Computed values

1. CoSi3P3 [P2_1, No. 4], at 300 K: DFT-r2SCAN lattice thermal conductivity 32 W/m·K, k_L (no isotope scattering) 32 W/m·K, lattice thermal conductivity at a grain size of 100 nm 13 W/m·K, lattice heat diffusivity 15 mm²/s, isochoric heat capacity per unit volume 2.18 MJ/(m³ K), heat-capacity-weighted anharmonic phonon linewidth as a percentage of frequency 0.24
2. AuZnF6 [P2_1/c, No. 14], at 300 K: DFT-r2SCAN force from third-order IFCs as % of that from second-order IFCs at classical thermal displacements 20, percent 4-phonon contribution to τ⁻¹ of heat-carrying phonons 10, percentage contribution of tunneling to thermal conductivity 11
3. CsC4O3N2H4I [P-1]: DFT-r2SCAN ω_LO,max 3235 cm-1
4. AlB2-type HfB2 [P6/mmm]: DFT-r2SCAN maximum phonon wavenumber 826 cm-1, average phonon frequency ⟨ω⟩ 480 cm-1, θ_D (from mean phonon frequency) 920 K, largest phonon DOS gap 210 cm-1, zero-point energy correction 89.2 meV per atom, specific heat capacity at constant volume c_V (T = 298 K) 0.239 J/g·K; vs measured: Debye temperature 550 K
5. AlInAs2 [R3m, No. 160]: r²SCAN and r²SCAN+rVV10 optical permittivity ε_opt 9.81, ε_ionic 2.39, refr. index 3.13, linear birefringence 0.021, reflectance R (hν < E_g) 0.266, high-frequency polarizability α_∞ 18.0 Å³ per formula unit
6. Ba2MgP2 [Ibam]: r²SCAN + spin-orbit coupling (remark: The undoped crystal's own electrons and holes change the coefficient by 10 μV/K or more up to 10¹⁸ per cm³ at 900 K, and the second set's often at heavier doping and lower temperature too. Those values hang on the gap, and on giving electrons and holes the same relaxation time. r2SCAN usually makes a gap too narrow. HSE06 gives these bands a gap of 1.27 eV) intrinsic σ/τ along the a axis at 600 K 0.00024 ×10¹⁸ per Ω m s, intrinsic σ/τ along the a axis at 900 K 0.010 ×10¹⁸ per Ω m s, ratio of b-axis electrical conductivity to relaxation time at 600 K without doping 0.00041 ×10¹⁸ per Ω m s, ratio of b-axis electrical conductivity to relaxation time at 900 K without doping 0.016 ×10¹⁸ per Ω m s, ratio of c-axis electrical conductivity to relaxation time at 600 K without doping 0.00082 ×10¹⁸ per Ω m s, ratio of c-axis electrical conductivity to relaxation time at 900 K without doping 0.032 ×10¹⁸ per Ω m s
7. NiHo2B4O10 [P2_1/c, No. 14]: DFT-HSE06 optical permittivity ε_opt 3.42, refr. index 1.85, linear birefringence 0.043, reflectance R (hν < E_g) 0.089, high-frequency polarizability α_∞ 16.1 Å³ per formula unit
8. AgAlSnS4 [Imma], electrons: r²SCAN + spin-orbit coupling (remark: The undoped crystal's own electrons and holes change the coefficient by 10 μV/K or more up to 10¹⁸ per cm³ at 900 K, and the second set's often at heavier doping and lower temperature too. Those values hang on the gap, and on giving electrons and holes the same relaxation time. r2SCAN usually makes a gap too narrow. HSE06 gives these bands a gap of 1.41 eV) S (600 K, doping 1e+18 cm⁻³) -406 μV/K, S (600 K, doping 1e+19 cm⁻³) -217 μV/K, S (600 K, doping 1e+20 cm⁻³) -86 μV/K